{"compound": "AuCo2Hf", "space_group": "P4/mmm", "method": "DFT (r2SCAN)", "mean Bader atomic volume of hafnium [Å3]": 12.2, "mean Bader atomic volume of cobalt [Å3]": 12.6, "mean Bader atomic volume of gold [Å3]": 19.2}
{"compound": "MnRb6Se4", "space_group": "P6_3mc", "method": "r2SCAN+rVV10", "mean Bader atomic volume of rubidium [Å3]": 29.8, "mean Bader atomic volume of manganese [Å3]": 15.4, "mean Bader atomic volume of selenium [Å3]": 46.0}
{"compound": "Zn2CdK3F9", "space_group": "P-3m1", "method": "DFT (r2SCAN)", "mean Bader atomic volume of potassium [Å3]": 18.8, "mean Bader atomic volume of cadmium [Å3]": 13.4, "mean Bader atomic volume of zinc [Å3]": 8.3, "mean Bader atomic volume of fluorine [Å3]": 14.3}
{"compound": "Ag2RhBa8", "space_group": "C2/m", "method": "r2SCAN+rVV10", "mean Bader atomic volume of barium [Å3]": 51.6, "mean Bader atomic volume of rhodium [Å3]": 41.2, "mean Bader atomic volume of silver [Å3]": 45.2}
{"compound": "LiNb2O5", "space_group": "Cmcm", "method": "DFT (r2SCAN)", "mean Bader atomic volume of lithium [Å3]": 3.3, "mean Bader atomic volume of niobium [Å3]": 10.1, "mean Bader atomic volume of oxygen [Å3]": 15.2}
{"compound": "FeEuCaSbO6", "space_group": "Pm", "method": "r2SCAN+U", "mean Bader atomic volume of calcium [Å3]": 12.0, "mean Bader atomic volume of europium [Å3]": 16.1, "mean Bader atomic volume of iron [Å3]": 8.1, "mean Bader atomic volume of antimony [Å3]": 8.7, "mean Bader atomic volume of oxygen [Å3]": 12.9}
{"compound": "Zn9Ni4Sc11", "space_group": "Cmmm", "method": "DFT (r2SCAN)", "mean Bader atomic volume of scandium [Å3]": 11.9, "mean Bader atomic volume of nickel [Å3]": 19.3, "mean Bader atomic volume of zinc [Å3]": 23.0}
{"compound": "VAgCs2Se4", "space_group": "Fddd", "method": "r2SCAN+rVV10", "mean Bader atomic volume of cesium [Å3]": 38.4, "mean Bader atomic volume of silver [Å3]": 22.7, "mean Bader atomic volume of vanadium [Å3]": 10.7, "mean Bader atomic volume of selenium [Å3]": 38.6}